DFT results

Pb2ZnF6 (I4/mmm), at 2.5 GPa by optB88-vdW → conduction-band effective mass 0.93 m₀
rhombohedral Cd$_3$ZnSeTe$_3$ (R3m) by LDA → conduction-band effective mass 0.06 m₀
orthorhombic W$_3$MoSe$_4$Te$_4$ (Pmm2), -2% uniaxial strain along [001] by rev-vdW-DF2 → conduction-band effective mass 0.57 m₀
rhombohedral LiHTa$_2$O$_6$ (R3) by PBE (remark: doubtful) → conduction-band effective mass 1.46 m₀
CsNaF2 (R-3m) by PW91 → conduction-band effective mass 0.44 m₀
hexagonal MgTe (P6$_3$mc) by PBE → conduction-band effective mass 0.17 m₀
orthorhombic Pb$_2$ZrGeO$_6$ (Amm2) by LDA → conduction-band effective mass 0.70 m₀
rhombohedral LiAsO$_3$ (R$\bar{3}$c), +1.5% biaxial strain in the (0001) plane by PBEsol → conduction-band effective mass 0.42 m₀